Computed values

Compound	Symmetry	Theory	Electronic mean free path ℓ at room temperature [nm]
tetragonal DyCuAu	I4mm, #107	phonons alone in PBEsol, at 300 K	11.0
rhombohedral NaCa3Zr4N8	R-3m, #166	phonons alone in PBEsol, at 300 K	5.0